Calculated properties

With r²SCAN+rVV10, we obtain for the etch step *RuO2 + *F → RuO2F(g) (the Ru is an adatom, and takes F from the terrace) on Ru(0001) at a terrace loading of 4.0 F/nm² (cell area 1.01 nm²) (remark: not checked against measurements; the open-shell product is less sure) a reaction energy (to the separated products) of 4.68 eV and a desorption energy of the gaseous product (from its lowest adsorbed form found) of 4.97 eV.
Calculations on an In atom (bonded to 5 O; 3.75 Å from the defect) at interstitial H (charge -1; as a hydroxyl; nearest metals In at 2.7 Å, In at 2.9 Å, In at 2.9 Å, In at 3.0 Å and In at 3.2 Å) in amorphous In2O3 with r²SCAN (remark: not checked against measurements; a learned potential made the glass; the structure isn't a minimum in HSE06; it may ionize in a larger cell; metals trap two of the electrons, and in HSE06 such forms are almost never as stable as charge +1; includes a lasting rearrangement of the glass; without the cell's charged background, about 0.2 eV higher per unit of positive charge; with the core hole its sign may differ) yield an initial-state In 1s binding-energy shift (relative to its element's mean in the defect-free film) of 0.12 eV and an initial-state In 1s binding-energy shift (relative to the same atom without the defect) of 0.20 eV.
Calculations on the band of the twist of SiH2 bonded to two O (one mode per cell) at the reacting site after the step O-SiH3* + H2O → O-SiH2(OH)* + H2 (earlier: SiH3(NiPr2) binds at O-H and loses NiPr2 as HNiPr2) on α-cristobalite SiO2(101) with 4.9 single silanols per nm² (1.6 nm² cell) with rev-vdW-DF2 (remark: not checked against measurements; the product may have lower forms) yield an infrared intensity (per cell, field normal to the surface) of 3.0 km/mol.
With ωB97M-V//ωB97X-D3(BJ), we obtain for gaseous WI2 (name: tungsten diiodide) a ground-state spin multiplicity of 5.
Calculations on ZrO<sub>2</sub> in the polar orthorhombic Pca2_1 phase ((111)-oriented layer strained biaxially by +1%, whole-crystal polarization flip where former spacer layers turn polar and former polar layers turn into spacers) with r²SCAN+rVV10 (remark: not checked against measurements) yield a switching barrier of 38.3 meV per formula unit, a spontaneous polarization (half the charge switched along c) of 51.1 μC/cm² and a spontaneous polarization (normal to the film) of 29.4 μC/cm².
Calculations on an O atom (bonded to 1 Ga and 2 Zn at 1.81 to 1.97 Å) in glassy InGaZnO<sub>4</sub> (pristine structure from quench run 8) with LAK on r²SCAN geometries (remark: such values missed their lab check; a learned potential made the glass) yield a quadrupole coupling C_Q of ¹⁷O of 5.88 MHz.
With transition-state theory on optB88-vdW//r²SCAN+rVV10, we obtain for the reaction OH* + tBuCOOH → O2CtBu* + H2O (tBuCOOH = pivalic acid) on a-HfO<sub>2</sub> slab with 6.7 surface OH per nm² (10 Pa gas pressure, 1.19 nm² cell) (remark: not checked against measurements; an upper limit; one patch of a glass that a learned potential made; other bonds change too; with estimated vibrations) a Arrhenius activation energy of desorption of the gaseous product (250 °C) of 0.97 eV and a log10 of the rate constant of desorption of the gaseous product in s⁻¹ (250 °C) of 6.7.
With GGA-PBEsol, we obtain for In migration by the interstitial mechanism in α-Al2O3 in R-3c (path: the lowest for long-range travel, charge +3) (remark: not checked against measurements) a lowest principal value of the saddle's elastic dipole less the ground state's orientation average (positive if it expands the crystal) of -10.6 eV, a middle principal value of the saddle's elastic dipole less the ground state's orientation average (positive if it expands the crystal) of 0.7 eV and a highest principal value of the saddle's elastic dipole less the ground state's orientation average (positive if it expands the crystal) of 37.2 eV.